When SiH3CH3* splitting into CH3* and SiH3* on the (111) facet of C54-TiSi2, Si-terminated, with 4.4 CH3CH(CH3)O per nm² preadsorbed (1.36 nm² cell) is calculated with harmonic transition-state theory on optB88-vdW//rev-vdW-DF2 (remark: the same calculation in rev-vdW-DF2 missed its lab check on clean surfaces' barriers; the surface itself rearranges; the layer rearranges into a higher form than its reference, and a lower one may exist; an adsorbed state may be short-lived; the layer has a lower arrangement that the search missed; counts from the reactant's rearranged layer; the top may be too high, as its layer is in a higher form than the reactant's; the search may have missed a lower arrangement of the layer), the log10 of the site-normalized backward rate constant in s⁻¹ at unit coverages, 300 °C is 3.7.